Calculated properties

- Ge2HfSnO6 (space group P4/mmm): SevenNet-l3i5 (machine-learned potential) (remark: without LO-TO splitting) top optical phonon 803 cm-1